Q: What does RPBE-D3//r2SCAN+rVV10 give for atomic I adsorbed on hydroxylated α-Al2O3(0001), with 15.3 bridging OH per nm² (coverage 0.73 per nm²) (remark: not checked against measurements)?
A: The adsorption energy (negative if bound) is -0.85 eV and the E_ads (vs. ½ I2) is 0.15 eV.

Task: estimate the r2SCAN+rVV10 result for H2 on Si(100)-(2×1) with each dimer atom capped by a single F (molecular adsorbate, areal density 0.85 nm⁻²) (remark: not checked against measurements).
Answer: adsorption energy (negative if bound) -0.08 eV

Q: What does CCSD(T)-corrected RPA+rSE//r2SCAN+rVV10 give for the β-Si3N4(0001) surface bearing 6.0 NH2 and 6.0 NH per nm², with adsorbed ZrCl4 (molecular adsorbate, areal density 0.67 nm⁻²) (remark: not checked against measurements)?
A: The adsorption energy (negative if bound) is -1.30 eV.

Q: What does r2SCAN+rVV10 give for GaMe3 adsorbed on Si0.5Ge0.5(100)-(2×1), with one H on each dimer atom (molecular adsorbate, areal density 0.82 nm⁻²) (remark: not checked against measurements; one random arrangement of the alloy; at best metastable, as a reacted form is lower in r2SCAN+rVV10)?
A: The adsorption energy (negative if bound) is -0.50 eV.

Q: What does ωB97M-V//r2SCAN+rVV10 give for AlCl3 on am-InGaZnO4 with a surface OH concentration of 6.9×10¹⁴ cm⁻² (molecular adsorbate, areal density 0.86 nm⁻²) (remark: not checked against measurements; one small patch, and a learned potential made the glass; counts from the monomer, though the vapour can be largely dimers; the surface is metastable, as it has a lower form; a bond of the surface opens)?
A: The adsorption energy (negative if bound) is -2.97 eV.

Q: What does optB88-vdW//rev-vdW-DF2 give for SiCl3N(CH3)2 adsorbed on Si-terminated ZrSi2(021) (axes c < a < b) (remark: the same calculation in rev-vdW-DF2 missed its lab check)?
A: The adsorption energy E_ads (negative = bound) is -0.81 eV and the E_f vs. CH4(g), NH3(g), SiH4(g), HCl(g) and H2(g) is -2.03 eV.

Task: estimate the optB88-vdW//rev-vdW-DF2 result for MoCp(CO)2(NO) adsorbed on Mo(321) precovered with 1.8 (Cp) per nm² (1.67 nm² cell) (remark: the same calculation in rev-vdW-DF2 missed its lab check on clean surfaces; an adsorbed state may be short-lived).
Answer: adsorption energy E_ads (negative = bound) -5.40 eV

Task: estimate the vdW-DF2 result for Si(nPr)Cl3 adsorbed on bare θ-TaN(0001), ending in Ta (molecular adsorbate, areal density 1.12 nm⁻²) (remark: the same calculation in r2SCAN+rVV10 missed its lab check; the surface is metastable, as it has a lower form; at best metastable, as a reacted form is lower in r2SCAN+rVV10).
Answer: adsorption energy (negative if bound) -0.50 eV

Task: estimate the r2SCAN+rVV10 result for AsH3 adsorbed on Ru(0001)-(2×2)-O with 0.25 ML O in hcp hollows (molecular adsorbate, areal density 0.99 nm⁻²) (remark: not checked against measurements; at best metastable, as a reacted form is lower in r2SCAN+rVV10).
Answer: adsorption energy (negative if bound) -1.64 eV

Task: estimate the RPBE-D3//r2SCAN+rVV10 result for Sn(OMe)4 adsorbed on α-cristobalite SiO2(101) with 4.9 single silanols per nm² (molecular adsorbate, areal density 0.61 nm⁻²) (remark: the same calculation in r2SCAN+rVV10 missed its lab check).
Answer: adsorption energy (negative if bound) -1.01 eV

Task: estimate the RPBE result for HF on unpassivated, bare W(110) (molecular adsorbate, areal density 0.88 nm⁻²) (remark: the same calculation in r2SCAN+rVV10 missed its lab check; at best metastable, as a reacted form is lower in r2SCAN+rVV10).
Answer: adsorption energy (negative if bound) -0.10 eV

Task: estimate the r2SCAN+rVV10 result for SiH(NMe2)3 adsorbed on TiN(111), with a full layer of NH in the places of the next N (coverage 1.08 per nm², intact) (remark: not checked against measurements; an idealized termination).
Answer: adsorption energy (negative if bound) -0.69 eV

Task: estimate the optB88-vdW//rev-vdW-DF2 result for Sc(acac)3 adsorbed on Sc/Si-terminated ScSi(010) (axes c < a < b) (acac: acetylacetonate) (remark: the same calculation in rev-vdW-DF2 missed its lab check; the program warned about an electronic state).
Answer: adsorption energy E_ads (negative = bound) -5.84 eV and energy of formation from Sc(s), CH4(g), H2O(g) and H2(g) 3.58 eV

Q: What does vdW-DF2 give for Si(OH)(OtBu)3 adsorbed on bare Cu(111) (molecular adsorbate, areal density 0.67 nm⁻²) (remark: the same calculation in r2SCAN+rVV10 missed its lab check)?
A: The adsorption energy (negative if bound) is -0.81 eV.

Task: estimate the r2SCAN+rVV10 result for atomic H adsorbed on bare tetragonal W2N(001), of the β-Mo2N type (adsorbate surface density 0.68 × 10¹⁸ m⁻²) (remark: this method missed its lab check; the surface is metastable, as it has a lower form).
Answer: adsorption energy (negative if bound) -3.07 eV and E_ads (vs. ½ H2) -0.74 eV

Task: estimate the RPBE-D3//r2SCAN+rVV10 result for HF adsorbed on AlN(0001), with NH2 on three in four of the top Al atoms and NH3 on the rest (coverage 1.00 per nm², intact) (remark: not checked against measurements; the slab has an unscreened polarization field; at best metastable, as a reacted form is lower in r2SCAN+rVV10).
Answer: adsorption energy (negative if bound) -0.40 eV

Q: What does vdW-DF2 give for CH2 adsorbed on bare Co(0001) (coverage 1.19 per nm², intact) (remark: the same calculation in r2SCAN+rVV10 missed its lab check)?
A: The adsorption energy (negative if bound) is -3.37 eV.

Q: What does HSE06-D3//r2SCAN+rVV10 give for PH3 adsorbed on bare bixbyite Y2O3(111) (coverage 0.52 per nm², intact) (remark: not checked against measurements)?
A: The adsorption energy (negative if bound) is -0.74 eV.

Task: estimate the rev-vdW-DF2 result for TiBr4 adsorbed on the Si-terminated C54-TiSi2(111) surface precovered with 8.8 Si atoms/nm² (A = 1.36 nm²) (remark: this method missed its lab check on clean surfaces).
Answer: adsorption energy E_ads (negative = bound) -0.67 eV

Task: estimate the optB88-vdW//rev-vdW-DF2 result for Ir(C2H4)2(acac) adsorbed on Ir(211) precovered with 4.4 Al per nm² (1.82 nm² cell, acac: acetylacetonate) (remark: the same calculation in rev-vdW-DF2 missed its lab check on clean surfaces; an adsorbed state may be short-lived).
Answer: adsorption energy E_ads (negative = bound) -2.92 eV

Q: What does r2SCAN+rVV10 give for atomic F adsorbed on 4H-SiC(000-1), with one H on each top C atom (adsorbate surface density 1.02 × 10¹⁸ m⁻²) (remark: not checked against measurements; a bond of the surface opens)?
A: The adsorption energy (negative if bound) is -2.95 eV and the E_ads (vs. ½ F2) is -2.09 eV.

Task: estimate the rev-vdW-DF2 result for H2O/Al3Sc(111) with mixed Al/Sc termination (remark: this method missed its lab check).
Answer: adsorption energy E_ads (negative = bound) -0.75 eV

Q: What does rev-vdW-DF2//r2SCAN+rVV10 give for SiMe3(OEt) adsorbed on amorphous Si2N2O with 1.7 NH2, 3.4 OH and 3.4 NH per nm² (molecular adsorbate, areal density 0.85 nm⁻²) (remark: not checked against measurements; one small patch, and a learned potential made the glass; the surface is metastable, as it has a lower form)?
A: The adsorption energy (negative if bound) is -0.76 eV.

Task: estimate the r2SCAN+rVV10 result for H2O on hydroxylated anatase TiO2(001) with 4.7 terminal OH per nm² (molecular adsorbate, areal density 0.78 nm⁻²) (remark: not checked against measurements; the real surface's reconstruction is left out).
Answer: adsorption energy (negative if bound) -0.71 eV

Task: estimate the HSE06-D3//r2SCAN+rVV10 result for H2S adsorbed on H-terminated diamond(111) (one H per surface C) (molecular adsorbate, areal density 1.14 nm⁻²) (remark: not checked against measurements).
Answer: adsorption energy (negative if bound) -0.18 eV

Task: estimate the rev-vdW-DF2//r2SCAN+rVV10 result for tBuCOOH adsorbed on hydroxylated monoclinic HfO2(-111), with 2.3 terminal OH and 2.3 bridging OH per nm² (molecular adsorbate, areal density 0.76 nm⁻²) (remark: not checked against measurements; at best metastable, as a reacted form is lower in r2SCAN+rVV10).
Answer: adsorption energy (negative if bound) -1.51 eV

Task: estimate the RPBE//rev-vdW-DF2 result for adsorbed CH3CH2CHCH2 on Rh(211) (remark: the same calculation in rev-vdW-DF2 missed its lab check).
Answer: adsorption energy E_ads (negative = bound) -0.69 eV and reaction energy of formation from gaseous CH4 and gaseous H2 3.14 eV

Task: estimate the rev-vdW-DF2 result for AlEt3 adsorbed on bare RuAl(110) (molecular adsorbate, areal density 1.00 nm⁻²) (remark: the same calculation in r2SCAN+rVV10 missed its lab check; counts from the monomer, though the vapour can be largely dimers).
Answer: adsorption energy (negative if bound) -2.38 eV

Q: What does rev-vdW-DF2//r2SCAN+rVV10 give for (3-aminopropyl)triethoxysilane adsorbed on bare α-MoO3(010) (molecular adsorbate, areal density 0.77 nm⁻²) (remark: not checked against measurements)?
A: The adsorption energy (negative if bound) is -0.72 eV.

Q: What does rev-vdW-DF2 give for Al(C2H5)3 adsorbed on Al-terminated θ-CuAl2(001) precovered with 8.2 Cl per nm² (1.46 nm² cell) (remark: this method missed its lab check on clean surfaces; the surface itself rearranges)?
A: The adsorption energy E_ads (negative = bound) is -0.65 eV.

Task: estimate the optB88-vdW//rev-vdW-DF2 result for SiCl3OH on Si-terminated tetragonal MoSi2(112) (remark: the same calculation in rev-vdW-DF2 missed its lab check).
Answer: adsorption energy E_ads (negative = bound) -0.64 eV and formation energy ΔEf with respect to gaseous H2O, SiH4, HCl and H2 -4.04 eV

Task: estimate the RPBE//rev-vdW-DF2 result for Si-terminated IrSi(011) slab (axes b < a < c) carrying adsorbed NO (remark: the same calculation in rev-vdW-DF2 missed its lab check).
Answer: adsorption energy E_ads (negative = bound) -0.94 eV and formation energy relative to NH3(g), H2O(g) and H2(g) 3.15 eV